DFT results

HSE predicts that a Cl interstitial defect in amorphous ZrSiO4 (mean across sites, Fermi energy at the valence band edge, with molecular Cl2 as the reference state) (remark: this method failed its lab check; a learned potential made the glass) has a formation energy (charge +1) of -1.29 eV, a formation energy (charge 0) of 1.10 eV and a formation energy (charge -1) of 2.66 eV.
r²SCAN predicts that a H-on-N substitution in amorphous SiN1.333 (average over sites, Fermi level at the valence band maximum, referenced to the H2 and N2 molecules) (remark: the same calculation in HSE06 failed its lab check in oxides; a learned potential made the glass; a lower structure may be missing) has a formation energy (charge +2) of 2.04 eV, a formation energy (charge +1) of 3.28 eV, a formation energy (charge 0) of 3.65 eV and a formation energy (charge -1) of 6.19 eV.